Q: What does the study of doping limits (r2SCAN, against HSE06's band edges) give for Ag2Te3S [P21/c]?
A: The p-type pinning energy relative to the VBM is -0.06 eV.

Task: estimate the the study of doping limits (r2SCAN, against HSE06's band edges) result for CdZn3S4 [I-42m].
Answer: p-type pinning energy relative to the VBM -0.21 eV, n-type dopability limit below the conduction-band minimum (CBM) -0.09 eV and larger of the n-type and p-type doping limits -0.09 eV

Task: estimate the the study of doping limits (r2SCAN, against HSE06's band edges) result for HfTi2O6 [Pbcn].
Answer: p-type pinning energy relative to the VBM 1.64 eV and n-type dopability limit below the conduction-band minimum (CBM) 0.12 eV

Task: estimate the the study of doping limits (r2SCAN+rVV10, against HSE06's band edges) result for ThTiO4 [I41/a].
Answer: p-type pinning energy relative to the VBM 1.35 eV and n-type dopability limit below the conduction-band minimum (CBM) 0.72 eV

Q: What does the study of doping limits (r2SCAN+rVV10, against HSE06's band edges) give for Ga2SeS [P-3m1]?
A: The p-type pinning energy relative to the VBM is -0.26 eV.

Task: estimate the the study of doping limits (r2SCAN, against HSE06's band edges) result for ZnHfN2 [Pna21].
Answer: p-type pinning energy relative to the VBM 1.50 eV and n-type dopability limit below the conduction-band minimum (CBM) 0.95 eV

Task: estimate the the study of doping limits (r2SCAN, against HSE06's band edges) result for Zn2Si2As3P [C2].
Answer: p-type pinning energy relative to the VBM -0.28 eV, n-type dopability limit below the conduction-band minimum (CBM) 0.33 eV and larger of the n-type and p-type doping limits 0.33 eV

Task: estimate the the study of doping limits (r2SCAN, against HSE06's band edges) result for AgPS [Pbcn].
Answer: p-type pinning energy relative to the VBM -0.65 eV and n-type dopability limit below the conduction-band minimum (CBM) 0.928 eV

Task: estimate the the study of doping limits (r2SCAN, against HSE06's band edges) result for TmSbO4 [P-1].
Answer: p-type pinning energy relative to the VBM 1.69 eV

Task: estimate the the study of doping limits (r2SCAN, against HSE06's band edges) result for Ca3Si2As4 [P21/c].
Answer: p-type pinning energy relative to the VBM -0.49 eV and n-type dopability limit below the conduction-band minimum (CBM) -0.313 eV

Q: What does the study of doping limits (r2SCAN, against HSE06's band edges) give for InSbO4 [P2/c]?
A: The p-type pinning energy relative to the VBM is 1.95 eV and the n-type dopability limit below the conduction-band minimum (CBM) is -1.25 eV.

Q: What does the study of doping limits (r2SCAN, against HSE06's band edges) give for BaZnSiO4 [P63]?
A: The p-type pinning energy relative to the VBM is 1.87 eV.

Q: What does the study of doping limits (r2SCAN, against HSE06's band edges) give for Ca2GeO4 [Pnma]?
A: The p-type pinning energy relative to the VBM is 0.95 eV.

Task: estimate the the study of doping limits (r2SCAN, against HSE06's band edges) result for chalcopyrite ZnGeP2 [I-42d].
Answer: p-type pinning energy relative to the VBM -0.15 eV and n-type dopability limit below the conduction-band minimum (CBM) 0.232 eV

Q: What does the study of doping limits (r2SCAN, against HSE06's band edges) give for Ga2SnO4 [Ama2]?
A: The p-type pinning energy relative to the VBM is 1.07 eV.

Q: What does the study of doping limits (r2SCAN, against HSE06's band edges) give for rhombohedral KNbO3?
A: The p-type pinning energy relative to the VBM is 1.13 eV and the n-type dopability limit below the conduction-band minimum (CBM) is -0.94 eV.

Q: What does the study of doping limits (r2SCAN+rVV10, against HSE06's band edges) give for Be2GeSiN4 [Pc]?
A: The p-type pinning energy relative to the VBM is 1.35 eV and the n-type dopability limit below the conduction-band minimum (CBM) is 2.69 eV.

Task: estimate the the study of doping limits (r2SCAN+rVV10, against HSE06's band edges) result for Tl2GeSe3 [P-1].
Answer: p-type pinning energy relative to the VBM -0.10 eV

Task: estimate the the study of doping limits (r2SCAN+rVV10, against HSE06's band edges) result for Mg2Cd3Se5 [Cmc21].
Answer: p-type pinning energy relative to the VBM 0.06 eV and n-type dopability limit below the conduction-band minimum (CBM) -0.47 eV

Q: What does the study of doping limits (r2SCAN+rVV10, against HSE06's band edges) give for Li2HfSe3 [C2/m]?
A: The p-type pinning energy relative to the VBM is 0.24 eV, the n-type dopability limit below the conduction-band minimum (CBM) is -0.24 eV and the larger of the n-type and p-type doping limits is 0.24 eV.

Q: What does the study of doping limits (r2SCAN, against HSE06's band edges) give for In2S3 [I41/amd]?
A: The p-type pinning energy relative to the VBM is 1.02 eV, the n-type dopability limit below the conduction-band minimum (CBM) is -0.48 eV and the doping limit (lesser of n-type and p-type) is -0.48 eV.

Task: estimate the the study of doping limits (r2SCAN+rVV10, against HSE06's band edges) result for Cu2CdSnTe2Se2 [C2].
Answer: p-type pinning energy relative to the VBM 0.02 eV and n-type dopability limit below the conduction-band minimum (CBM) 0.198 eV

Q: What does the study of doping limits (r2SCAN, against HSE06's band edges) give for beta-NaFeO2-type ZnGeN2?
A: The p-type pinning energy relative to the VBM is 1.24 eV, the n-type dopability limit below the conduction-band minimum (CBM) is -0.02 eV and the larger of the n-type and p-type doping limits is 1.24 eV.

Task: estimate the the study of doping limits (r2SCAN, against HSE06's band edges) result for Cu2CdGeSeS3 [Pmn21].
Answer: p-type pinning energy relative to the VBM 0.19 eV and n-type dopability limit below the conduction-band minimum (CBM) 0.528 eV

Q: What does the study of doping limits (r2SCAN+rVV10, against HSE06's band edges) give for Hg2CdTe3 [Cmc21]?
A: The p-type pinning energy relative to the VBM is -0.38 eV and the n-type dopability limit below the conduction-band minimum (CBM) is -0.39 eV.

Task: estimate the the study of doping limits (r2SCAN+rVV10, against HSE06's band edges) result for KCuPtSe5 [P21/m].
Answer: p-type pinning energy relative to the VBM 0.94 eV and n-type dopability limit below the conduction-band minimum (CBM) 0.92 eV

Task: estimate the the study of doping limits (r2SCAN, against HSE06's band edges) result for CuHg2AlS4 [I-42m].
Answer: p-type pinning energy relative to the VBM 0.55 eV and n-type dopability limit below the conduction-band minimum (CBM) 0.17 eV

Q: What does the study of doping limits (r2SCAN, against HSE06's band edges) give for Ba2GeO4 [Pna21]?
A: The p-type pinning energy relative to the VBM is 1.30 eV.

Task: estimate the the study of doping limits (r2SCAN+rVV10, against HSE06's band edges) result for BaSbSe2F [P-1].
Answer: p-type pinning energy relative to the VBM 0.16 eV

Task: estimate the the study of doping limits (r2SCAN, against HSE06's band edges) result for AgZnInSe3 [C2221].
Answer: p-type pinning energy relative to the VBM 0.37 eV and n-type dopability limit below the conduction-band minimum (CBM) -0.04 eV

Q: What does the study of doping limits (r2SCAN, against HSE06's band edges) give for AgGeSiP3 [Cm]?
A: The p-type pinning energy relative to the VBM is -1.26 eV.

Task: estimate the the study of doping limits (r2SCAN, against HSE06's band edges) result for ZnAlPS [Pca21].
Answer: p-type pinning energy relative to the VBM 0.88 eV and n-type dopability limit below the conduction-band minimum (CBM) 0.979 eV